First-principles data

HSEsol gives a sheet of ZrS2 (two layers, parallel, S over S) a computed band gap of 1.7 eV.
HSE06@PBE gives a free-standing 2D crystal of WSe2 (tungsten diselenide) (two layers, parallel, Se over Se) an IP of 5.3 eV.
DFT-PBEsol gives TaWMo2As4 in #25 a density of states within about 0.4 eV of the Fermi energy of 0.507 states/eV per atom.
PET-OMat-S+D3(BJ) (machine-learned potential) gives CdMgZn2Se2S2 in P3m1 (2 + 2 superlattice) a shear modulus (VRH average) of 21.30 GPa, an aggregate Young's modulus Y (VRH) of 57.09 GPa, a C11 of 87.40 GPa, a C12 of 46.46 GPa, a C13 of 39.54 GPa and a C33 of 110.1 GPa.
r2SCAN+D3(BJ) predicts that a sheet of SnS2 (two layers, turned 180°, S over S) has an IP of 7.1 eV.
DFT-PBE predicts that 211 MAX phase Nb2AlC has a density of states within about 0.4 eV of the Fermi energy of 0.384 states/eV per atom.
MACE-MPA-0 (machine-learned potential) gives AgAuCuIn in #25 (1 + 1 superlattice) a bulk modulus B of 83 GPa.
DFT-PBEsol predicts that WTiIr2 in #25 has an atomic volume of 15 Å^3/atom.
DFT-r2SCAN gives Sn2TeS3 in #5 (remark: doubtful) a reciprocal of the direction-averaged inverse hole effective mass of 1.181 m₀.
revPBE predicts that NbReP2 in #25 (remark: doubtful: it includes the strain energy of another functional's geometry) has a heat of formation of -0.6 eV atom⁻¹.
MACE-MPA-0 (machine-learned potential) predicts that InBAl2Sb2AsP in Pmm2 (1 + 1 superlattice) has an atomic volume of 24 Å^3/atom.
r2SCAN+D3(BJ) gives a sheet of BiSbSeTe2 (two layers, turned 180°, Te over Sb) (remark: doubtful) an IP of 5.1 eV.
SevenNet-l3i5 (machine-learned potential) gives MnNi6Co in Amm2 a shear modulus (VRH average) of 86.50 GPa, an aggregate Young's modulus Y (VRH) of 223.4 GPa, a Γ-point frequency of the computational cell's topmost phonon branch of 297.7 cm⁻¹, a Voigt-Reuss-Hill Poisson ratio ν_VRH of 0.291, a polycrystalline longitudinal sound velocity of 5.754 km s⁻¹ and a vt (polycrystal) of 3.123 km s⁻¹.
PBEsol+D3(BJ) predicts that InAl2N3 in #44 has an electron effective mass of 0.22 m₀.
rigid-ion Morse (force field) predicts that BaSrZrTiO6 in Pm (1 + 1 superlattice) (remark: doubtful) has a shear modulus (VRH average) of 100.2 GPa, an aggregate Young's modulus Y (VRH) of 252.0 GPa, a Γ-point frequency of the computational cell's topmost phonon branch of 920.5 cm⁻¹, a Voigt-Reuss-Hill Poisson ratio ν_VRH of 0.257, a polycrystalline longitudinal sound velocity of 7.381 km s⁻¹ and a vt (polycrystal) of 4.221 km s⁻¹.
DFT (LDA) gives a free-standing 2D crystal of GeBrI (two layers, turned 180°, I over I) (remark: doubtful) an IP of 6.7 eV.
DFT-PBE gives RbO in Immm (remark: doubtful: it includes the strain energy of another functional's geometry) a heat of formation of -0.9 eV atom⁻¹. In the lab, it shows a formation enthalpy of -472 kJ/mol for Rb2O2 (298 K).
HSE06@PBE predicts that a free-standing 2D crystal of SiSSe (two layers, turned 180°, Se over Si) has a computed band gap of 1.1 eV.
HSE06@PBE predicts that a sheet of GaS has an electron affinity (EA) of 3.5 eV.
MACE-MPA-0 (machine-learned potential) gives AlInB2N4 in #156 (3 + 3 superlattice) an atomic volume of 9 Å^3/atom.
PET-MAD-S 1.6+D3(BJ) (machine-learned potential) predicts that NaBiTeSe in #156 (4 + 4 superlattice) has an atomic volume of 37 Å^3/atom.
MACE-MPA-0+D3(BJ) (machine-learned potential) predicts that hexagonal InGaO3 has a heat of formation of -2.0 eV atom⁻¹.
DFT-PBEsol gives AgAu in P4/mmm (3 + 3 superlattice) a density ρ of 15.08 g/cc, a mean nearest-neighbour (NN) spacing of 2.866 angstrom, an a-axis length of 2.867 angstrom, a c-axis length of 12.25 angstrom, an Au–neighbour distance averaged over the 12 closest atoms of 2.881 angstrom and an Ag–neighbour distance averaged over the 12 closest atoms of 2.867 angstrom.
DFT-PBE gives NbSbTe8 in #83 (2 + 2 superlattice) an atomic volume of 33 Å^3/atom.